Computed values

Compound  Symmetry  System  Functional  Remark  Result
wurtzite AlN with In on 33.3% of the cation sites  -  (0001) film at +1% biaxial strain, one quasi-random Al32In16N48 cell  PBEsol  not checked against measurements  longitudinal sound speed along c at open circuit 8.08 km/s
clean NiAl(110) surface  -  reaction HfCl4 → HfCl3* + Cl* at a full inhibitor layer of aniline (bound by aniline → C6H6N* + ½ H2; 4.3 per nm²), cell footprint 0.92 nm²  r2SCAN+rVV10  the inhibitors move aside, over an unknown barrier  reacting Hf-Cl distance at the transition state 3.49 Å; reacting Cl-Ni distance at the transition state 2.47 Å
α-cristobalite SiO2(101) with 4.9 single silanols per nm²  -  reaction O-Zr(C5H5)(NMe2)2* + O3 → O-Zr(C5H5)(NMe2)(NMeCH2-OOOH)* (oxidant's insertion; following O-H* + ZrCp(NMe2)3 → O-Zr(C5H5)(NMe2)2* + HNMe2; the grafted Zr is bonded to one O of the surface), 1.63 nm² cell  RPBE//r2SCAN+rVV10  not checked against measurements; an electron probably moves on adsorption; the surface has already gained unpaired spins  adsorption energy before reaction (negative if bound) -0.06 eV
gas-phase reaction LaCp2(SMe) → LaCp2 + SMe  -  -  ωB97M-V//PBE0-D3(BJ) in PySCF  not checked against measurements  bond dissociation enthalpy at 298 K 361.0 kJ/mol
Mo  Im-3m  freestanding nanowire (growth direction [100], diameter 0.75 nm), 9 atoms/cell, 300 K, I ∥ wire axis  RPBE on rescaled r2SCAN geometries  not checked against measurements; functionals differ widely on its moments  ballistic conductance (Fermi level shifted by -0.2 eV) 12.0 G₀; ballistic conductance (Fermi level shifted by -0.1 eV) 13.0 G₀; ballistic conductance (Fermi level shifted by +0.1 eV) 12.0 G₀; ballistic conductance (Fermi level shifted by +0.2 eV) 9.35 G₀
amorphous gallium zinc oxide (Ga:Zn = 1:1 in atomic ratio) with interstitial hydrogen  -  q = -1, H–Zn = 1.58 and 1.80 Å, nearest O at 2.59 Å from H  r2SCAN  a learned potential made the glass; this method's wavenumbers just missed their lab check  highest harmonic wavenumber of H 1742 cm-1; Bader charge of H -0.42 e
intermediate in the gas-phase formation of TiHI3 and BH2I from TiI4 and BH3 via ligand exchange  -  singlet state, old and new bonds both present  ωB97X-D3(BJ)  -  B-I distance (bond that the reaction forms) 2.24 Å; B-I Mayer bond order (bond that the reaction forms) 0.84
bare (0001)-oriented ruthenium surface  -  ordered monolayer of the thiol C4H10S (R-SH → RS* + ½ H2, R = butyl), surface density 3.97 molecules per nm², 1 in each cell  BEEF-vdW on rev-vdW-DF2 geometries  this kind of calculation missed its lab check; such changes were mostly too negative  change in work function on coating -1.35 eV